First-principles data

1. Bi3SbP4S4 [P1]: r²SCAN+D3(BJ) (remark: doubtful: the reference from which the result counts may be unsound) mixing enthalpy with respect to P1 SbPS and P1 BiPS -9.715 meV/atom